Task: estimate the harmonic transition-state theory on optB88-vdW//rev-vdW-DF2 result for the surface reaction Si$_{2}$Cl$_{6}$(ads) → SiCl$_{2}$SiCl$_{3}$(ads) + Cl(ads) on Ni/Si-terminated NiSi(111) with 2.6 Si adatoms per nm² (1.16 nm² surface supercell) (remark: the same calculation in rev-vdW-DF2 missed its lab check on clean surfaces' barriers).
Answer: lg(k$_{fwd}$/s⁻¹) at 200 °C 7.9, lg(k$_{fwd}$/s⁻¹) at 300 °C 8.6, lg(k$_{fwd}$/s⁻¹) at 400 °C 9.1, log10 of the reverse rate constant in s⁻¹ at 300 °C, per site at unit coverages 0.4 and common logarithm of the reaction probability per molecule striking the surface from the gas at 300 °C -2.6

Task: estimate the DFT-PBEsol result for migration of the Cu$_{Co}$–V$_{Co}$ pair in fluorite-type cobalt disilicide (Fm-3m, no. 225) (path: the lowest for long-range travel) (remark: a rival form or path lies close; not checked against measurements).
Answer: diffusion barrier at -1.5% volume change under isotropic (hydrostatic) strain 2.521 eV, diffusion barrier at +1.5% volume change under isotropic (hydrostatic) strain 2.372 eV, lowest migration barrier over all orientations under -2% biaxial strain in the (001) plane 2.525 eV, lowest migration barrier over all orientations under +2% biaxial strain in the (001) plane 2.386 eV, minimum hopping barrier among orientations at ε = -1% under uniaxial stress σ ∥ [100] 2.461 eV and minimum hopping barrier among orientations at ε = +1% under uniaxial stress σ ∥ [100] 2.429 eV

Task: estimate the transition-state theory on PBE0-D3(BJ) with Lindemann falloff result for the gas-phase reaction SiH3OCH3 → SiHOCH3 + H2 (remark: the same calculation in ωB97M-V missed its lab check on main-group rates).
Answer: log10 k (s⁻¹) at 300 °C in 100 Pa N$_{2}$ -9.6

Task: estimate the RPBE//PBE0-D3(BJ) result for the gas-phase reaction Rh(CH2CHCH2)3 → Rh(CH2CHCH2) + CH2CHCH2CH2CHCH2 (remark: the same calculation in ωB97M-V missed its lab check on main-group barriers; the saddle lies below the separated products).
Answer: ΔH‡ at 298 K for one step 108.1 kJ/mol

Task: estimate the harmonic transition-state theory on RPBE//rev-vdW-DF2 result for the surface step [AlH(Me-amd)]_ads → [AlH]_ads + [Me-amd]_ads on the Ir(111) facet (Me-amd: N,N'-dimethylacetamidinate).
Answer: log10 of the reverse rate constant in s⁻¹ at 300 °C, per site at unit coverages 9.8

Q: What does r2SCAN on r2SCAN+rVV10 geometries give for a surface O atom (bonded to In, and to Mo of the adsorbate; 0.8 Å above the adsorbate-free surface's top heavy atom) beside the adsorbed product of the step O-H* + MoO2Cl2 → O-MoO2Cl* + HCl on OH-terminated bixbyite In$_{2}$O$_{3}$(111) with a bridging OH density of 3.4 nm⁻² (at a coverage of 0.56/nm²) (remark: the product may have lower forms)?
A: The Bader effective charge of oxygen in the ground state is -0.92 e.

Q: What does transition-state theory on r2SCAN+rVV10 give for RuO4 adsorbed on a full inhibitor layer of 1,2,4-triazole (bound by triazole + NH2* → C2H2N3* + NH3; 3.4 per nm²) on amorphous Si$_{3}$N$_{4}$ surface with 4.3 NH$_{2}$ nm⁻² and 4.3 NH nm⁻² (1.16 nm² surface unit cell) (remark: not checked against measurements; one patch of a glass that a learned potential made; the slab has a lower form; with estimated vibrations)?
A: The k$_{B}$ T² d ln k$_{des}$/dT for molecular desorption at 250 °C is 0.57 eV, the log10 of the pre-exponential factor for molecular desorption in s⁻¹ at 250 °C is 15.4, the lg(k$_{des}$/s⁻¹), molecular desorption, T = 150 °C is 8.6, the lg(k$_{des}$/s⁻¹), molecular desorption, T = 250 °C is 9.9 and the lg(k$_{des}$/s⁻¹), molecular desorption, T = 350 °C is 10.8.

Task: estimate the rev-vdW-DF2//r2SCAN+rVV10 result for the reaction pyridine → C5H5N* (in which its C bonds to the surface's O) on disordered RuO$_{2}$ on Ru(0001) with an OH density of 3.8 nm⁻² (ruthenium native-oxide model) (1.57 nm² surface unit cell) (remark: r2SCAN+rVV10 missed its lab check on barriers; a higher saddle may lie on the way; its electronic state is in doubt; one patch of a glass that a learned potential made).
Answer: apparent activation energy relative to the separated reactants 0.56 eV

Q: What does DFT (LDA) give for Ni-doped Σ5 (310)[001] symmetric tilt grain boundary in fcc Rh (sitting substitutionally on Rh positions, solute excess counted as 4.38 solute atoms per nm²) (remark: the functionals differ on the solute's moment)?
A: The magnetic moment of the Ni solute is 0.00 Bohr magnetons.

Q: What does r2SCAN-D4//ωB97X-D3(BJ) give for the exit-channel complex of the gas-phase MoF$_{6}$ + CH$_{3}$ → MoF$_{5}$ + CH$_{3}$F abstraction (multiplicity = 2) (remark: not checked against measurements)?
A: The enthalpy change from the free reactants at 298 K is -83.7 kJ/mol.

Task: estimate the r2SCAN+rVV10 result for acetylacetone (enol) adsorbed on a free monolayer of WSe2 (coverage 0.66 per nm², intact).
Answer: E$_{def}$,surf 0.00 eV, adsorbate distortion energy 0.01 eV, interaction energy between the distorted adsorbate and distorted surface -0.54 eV and ΔE$_{c}$,nl on adsorption (nonlocal dispersion term) -0.37 eV

Task: estimate the transition-state theory on r2SCAN+rVV10 result for (2,4-dimethylpentadienyl)(ethylcyclopentadienyl)ruthenium adsorbed on a full inhibitor layer of (dimethylamino)trimethylsilane (bound by SiMe3(NMe2) → SiC5H14N* + ½ H2; 1.9 per nm²), less one molecule per cell, on bare Ru(0001) (1.57 nm² cell) (remark: not checked against measurements; with estimated vibrations).
Answer: k$_{B}$ T² d ln k$_{des}$/dT for molecular desorption at 250 °C 1.32 eV, log10 of the pre-exponential factor for molecular desorption in s⁻¹ at 250 °C 18.9, lg(k$_{des}$/s⁻¹), molecular desorption, T = 150 °C 3.1, lg(k$_{des}$/s⁻¹), molecular desorption, T = 250 °C 6.2 and lg(k$_{des}$/s⁻¹), molecular desorption, T = 350 °C 8.2

Q: What does RPBE on r2SCAN geometries give for Cu interstitial migration in hafnium metal (P6$_{3}$/mmc, no. 194) (remark: not checked against measurements; a lower path may be missing)?
A: The solution energy at the highest saddle point, relative to bulk Cu is 2.62 eV.

Task: estimate the PBE0-D3(BJ)//ωB97X-D3(BJ) result for the gas-phase dissociative ionization e⁻ + TaCl4(StBu) → TaCl4⁺ + StBu + 2 e⁻ (remark: not checked against measurements).
Answer: thermodynamic threshold energy at 0 K 9.88 eV

Task: estimate the r2SCAN-D4//ωB97X-D3(BJ) result for the gas-phase dissociative electron attachment e⁻ + CoCl(tmeda) → Co(tmeda)⁻ (as loosely held pieces) + Cl (tmeda: tetramethylethylenediamine) (remark: not checked against measurements).
Answer: thermodynamic threshold energy at 0 K 5.09 eV

Q: What does PBEsol ΔSCF on HSE06 geometries give for a Si atom (bonded to 4 O at 1.60 to 1.63 Å; 6.0 Å into the amorphous SiO2 from the interface at the N face (000-1) of Al0.25Ga0.75N) in a stack of SiO2 on the polar faces of Al0.25Ga0.75N (remark: atoms' shifts narrowly missed their lab check; one small model of the interface; the frozen core made Si's shifts 12% too large in test molecules)?
A: The Si 2p XPS peak shift towards higher binding energy from the average position inside the amorphous SiO$_{2}$ is -0.03 eV, the initial-state Si 2p core-level shift with respect to the average line position inside the a-SiO$_{2}$ is -0.02 eV and the total minus initial-state Si 2p core-level shift (both relative to the mean line inside the amorphous SiO$_{2}$) is -0.01 eV.

Task: estimate the r2SCAN+rVV10 result for the reaction Mo(cht)(CO)3 → C10H7MoO3* + H* (by C-H scission; Mo(cht)(CO)3 = tricarbonyl(cycloheptatriene)molybdenum) at a full inhibitor layer of bis(dimethylamino)dimethylsilane (bound by SiMe2(NMe2)2 → SiC4H12N* + C2H6N*; 1.3 per nm²) on bare W(110) (1.48 nm² cell) (remark: not checked against measurements; the inhibitors move aside, over an unknown barrier; the top may be a constrained point on the way into the layer).
Answer: apparent activation energy relative to the separated reactants 0.80 eV and TS energy on the inhibited surface relative to that on the uninhibited surface, each at its best site 6.91 eV

Task: estimate the DFT-HSE06 result for H_i near the SiO$_{2}$/Si(001) interface in model 2 (interface 2, 0.1 Å deep in Si, 2 bonded Si neighbours when charged +1, 1 when charged -1) (remark: one site in one model; this method missed its lab check).
Answer: U_eff (q = 0) 0.55 eV

Q: What does HSE06 on r2SCAN+rVV10 geometries give for monoclinic HfO$_{2}$, space group P21/c, with La on 6.25% and Nb on 6.25% of cation sites (cell and ions relaxed to zero stress, single Hf$_{28}$La$_{2}$Nb$_{2}$O$_{64}$ SQS cell) (remark: not checked against measurements)?
A: The highest occupied level relative to that of the polar Pca2_1 phase, aligned at the anions is 0.02 eV and the conduction band edge relative to that of the polar Pca21 phase, with levels aligned at the anions is -0.05 eV.

Q: What does transition-state theory on r2SCAN+rVV10 give for the reaction [C6H13S]* + HfCl4 → Cl* + [C6H13S]HfCl3 at a full inhibitor layer of hexanethiol (bound by HexSH + OH* → C6H13S* + H2O; 4.2 per nm²) on amorphous HfO$_{2}$ with 6.7 OH/nm² (lateral cell area 1.19 nm², under 10 Pa of gas) (remark: not checked against measurements; from a constrained structure, not a true saddle; one patch of a glass that a learned potential made; the top may be a constrained point on the way into the layer; with estimated vibrations)?
A: The Arrhenius activation energy E$_{a}$ with the adsorbed state as initial state, T = 250 °C is 1.02 eV, the lg(A/s⁻¹) for the forward reaction of the adsorbed reactant, T = 250 °C is 13.1, the log10 of the rate constant from the adsorbed state in s⁻¹ at 250 °C is 3.3 and the base-10 logarithm of the reactive sticking coefficient, 250 °C is -7.8.

Q: What does DFT-PBEsol give for an ordered alloy formed by replacing 1 out of every 8 Ge atoms with Si in germanium (Fd-3m, no. 227) (neutral Ge$_{7}$Si supercell, space group P-43m, (111)[11-2] shear, all other stress components relaxed) (remark: not checked against measurements; earlier instabilities weren't tested)?
A: The theoretical shear strength at the first true-stress peak is 4.97 GPa, the critical engineering shear strain at the stress peak is 24.5 % and the change in ideal shear strength relative to the pure host is 4.6 %.

Q: What does DFT-r2SCAN give for an O atom (bonded to 1 In and 2 Ga; 2.82 Å from the defect) at an O vacancy holding two H (charge 0; as two H on metals; the missing O was bonded to 2 In, 1 Ga and 1 Zn; nearest metals In at 2.1 Å, In at 2.1 Å, Ga at 2.3 Å, Zn at 2.8 Å and Ga at 3.3 Å) in amorphous indium gallium zinc oxide with an atomic ratio of In:Ga:Zn = 3:1:2 (remark: such values missed their lab check; a learned potential made the glass; includes a lasting rearrangement of the glass)?
A: The nuclear quadrupole coupling constant C_Q of ¹⁷O is 5.16 MHz and the EFG asymmetry parameter η is 0.57.

Task: estimate the HSE06 on r2SCAN geometries result for an O atom (bonded to 2 Ga and 1 Zn; 3.92 Å from the defect) at interstitial H (charge -1; as a hydroxyl; nearest metals Ga at 2.4 Å, Ga at 2.4 Å, Ga at 2.4 Å, Ga at 2.5 Å and Ga at 2.8 Å) in amorphous indium gallium zinc oxide with an atomic ratio of In:Ga:Zn = 1:4:1 (remark: such values missed their lab check; a learned potential made the glass; it may ionize in a larger cell; metals trap two of the electrons, and in HSE06 such forms are almost never as stable as charge +1).
Answer: nuclear quadrupole coupling constant C_Q of ¹⁷O 4.92 MHz

Task: estimate the LAK on r2SCAN geometries result for an O atom (bonded to 1 In, 1 Ga and 1 Zn; 3.21 Å from the defect) at interstitial H (charge +1; as a hydroxyl; nearest metals Zn at 2.4 Å, Ga at 2.5 Å, In at 2.7 Å, Zn at 2.8 Å and Ga at 3.1 Å) in amorphous indium gallium zinc oxide with an atomic ratio of In:Ga:Zn = 2:1:1 (remark: such values missed their lab check; a learned potential made the glass).
Answer: nuclear quadrupole coupling constant C_Q of ¹⁷O 4.96 MHz

Q: What does r2SCAN+rVV10//rev-vdW-DF2 give for CH$_{2}$CCC(ads) → CH$_{2}$C(ads) + C2(ads) on mixed-terminated (Co/Si) CoSi(100) (remark: not checked against measurements; the slab's lower magnetic state isn't used)?
A: The reaction energy with each species adsorbed separately is 0.55 eV.

Task: estimate the r2SCAN ΔSCF on r2SCAN+rVV10 geometries result for a Si atom (bonded to 2 H and 2 N, and to 2 Ru of the surface) of intact adsorbed SiH2(NMe2)2 on bare, unpassivated (110) RuAl (at a coverage of 1.00/nm²) (remark: its lab check passed, but had no case like this; at best metastable, as a reacted form is lower).
Answer: Si 2p3/2 core-level binding energy (CLBE, Fermi-level reference, aligned to one measured peak) 99.99 eV

Q: What does LAK on r2SCAN geometries give for an O atom (bonded to 2 In and 1 Ga at 1.88 to 2.23 Å) in amorphous indium gallium zinc oxide with an atomic ratio of In:Ga:Zn = 2:2:1 (defect-free quenched configuration #1) (remark: such values missed their lab check; a learned potential made the glass; the sign means little, as η is near 1)?
A: The nuclear quadrupole coupling constant C_Q of ¹⁷O is -4.02 MHz.

Q: What does HSE06 on r2SCAN geometries give for a Ga atom (bonded to 4 O; 3.39 Å from the defect) at an O vacancy (charge +2; the missing O was bonded to 2 Ga and 1 Zn; nearest metals Zn at 2.1 Å, Ga at 2.7 Å, Ga at 2.9 Å, Ga at 3.3 Å and Ga at 3.3 Å) in amorphous indium gallium zinc oxide with an atomic ratio of In:Ga:Zn = 1:2:1 (remark: such values missed their lab check; a learned potential made the glass; includes a lasting rearrangement of the glass)?
A: The C_Q(⁷¹Ga) is 24.8 MHz.

Q: What does DFT-PBEsol give for random substitution of silicon by tungsten in pentatungsten trisilicide (I4/mcm, no. 140) (c = 6.2/100 per lattice site, or 17% relative to Si sites only)?
A: The electronic density of states at the Fermi energy, N(E$_{F}$) is 0.59 states/(eV atom).

Q: What does ωB97M-V//ωB97X-D3(BJ) give for the gas-phase ion-pair formation e⁻ + BH2(iPr) → BH(iPr)⁺ (rearranged) + H⁻ + e⁻ (remark: not checked against measurements)?
A: The thermodynamic threshold energy at 0 K is 10.19 eV.

Task: estimate the r2SCAN on HSE06 geometries result for a Ni–Al defect pair (Ni$_{i}$–Al$_{Si}$) in diamond cubic elemental silicon (charge 0, spin 1/2, about Cs symmetry, nucleus: Al with 1 Ni at 2.36 Å and 4 Si at 2.39 to 2.56 Å, part of the defect, 2.36 Å from the atom with the most spin) (remark: the isotropic part lacks core polarization).
Answer: isotropic hyperfine parameter a for ²⁷Al 18.6 MHz and ²⁷Al dipolar hyperfine coupling b (A$_{∥}$ = a$_{iso}$ + 2b) 12.7 MHz

Task: estimate the DD-r2SCAN result for a C interstitial (C$_{i}$) in zinc-blende Si$_{0.5}$Ge$_{0.5}$ (F-43m, no. 216) (atomically ordered alloy, net magnetization 1 μB/cell (q = +1), 0 μB/cell (q = 0)) (remark: such values missed their lab check).
Answer: vertical emission energy for radiative electron capture at charge state +1 0.71 eV, vertical electron photoionization energy of the defect in charge state 0 0.93 eV, vertical emission energy for radiative hole capture at charge state 0 0.17 eV and vertical optical ionization energy, hole to the valence band, initial charge state +1 0.38 eV